Simulation summary

AgPtZr4 (P4/mmm), (110) surface plane, film thickness 9.4 Å by DFT-r2SCAN -> E_surf 1.80 J/m2
2H-NbS2, rhodium on the niobium site, 1/8 substitution by PET-OMat-S (machine-learned potential) (remark: doubtful: it includes the strain energy of another functional's geometry) -> substitution energy E_sub 2.06 eV
CuNi3Fe2 (P4/mmm), (101) surface plane, film thickness 12.1 Å by r²SCAN+rVV10 (remark: doubtful: it includes the strain energy of another functional's geometry) -> E_surf 2.73 J/m2
Ga6PAs4Sb (Pmm2) by DFT-HSE06 -> calculated largest energy gap near the Fermi level 1.157 eV, calculated highest occupied to lowest unoccupied eigenvalue gap 1.157 eV